{"compound": "ZrO2:(La,Nb) in the polar Pca2₁ phase, on 6.25% and 6.25% of cation sites respectively", "system": "clamped to the polar phase's (001) plane at 0% biaxial strain, in its own lowest orientation, one quasi-random Zr28La2Nb2O64 cell", "method": "r2SCAN+rVV10", "effective number of nearest neighbors of O": 3.3, "d_mean(O), bond length [Å]": 2.143}
{"compound": "HfO2:(Sr,Ta) in the polar Pca2₁ phase, on 3.12% and 6.25% of cation sites respectively", "system": "stress-free, one quasi-random Hf29Ta2SrO64 cell", "method": "r2SCAN+rVV10", "effective number of nearest neighbors of O": 3.4, "d_mean(O), bond length [Å]": 2.125}
{"compound": "polar orthorhombic (Pca21) Hf0.5Zr0.5O2 with Y on 6.25% of the cation sites and Cl on 3.12% of the anion sites", "system": "stress-free, one quasi-random Hf15Zr15Y2O62Cl2 cell", "method": "r2SCAN+rVV10", "effective number of nearest neighbors of O": 3.4, "d_mean(O), bond length [Å]": 2.146, "effective number of nearest neighbors of Cl": 3.1, "d_mean(Cl), bond length [Å]": 2.499}
{"compound": "tetragonal (P42/nmc) HfO2 with Ca on 6.25% of the cation sites and Ta on 12.5% of the cation sites", "system": "stress-free, one quasi-random Hf26Ta4Ca2O64 cell", "method": "r2SCAN+rVV10", "remark": "the tetragonal cell is distorted, and is tetragonal only on average", "effective number of nearest neighbors of O": 3.0, "d_mean(O), bond length [Å]": 2.104}
{"compound": "HfO2:(Sc,W) in the polar Pca2₁ phase, on 12.5% and 6.25% of cation sites respectively", "system": "stress-free, one quasi-random Hf26Sc4W2O64 cell", "method": "r2SCAN+rVV10", "effective number of nearest neighbors of O": 3.3, "d_mean(O), bond length [Å]": 2.108}
{"compound": "ZrO2 in the orthorhombic Pbcn structure with 12.5% Sc and 6.25% W substitution on the cation sublattice", "system": "stress-free, one quasi-random Zr26Sc4W2O64 cell", "method": "r2SCAN+rVV10", "effective number of nearest neighbors of O": 2.8, "d_mean(O), bond length [Å]": 2.067}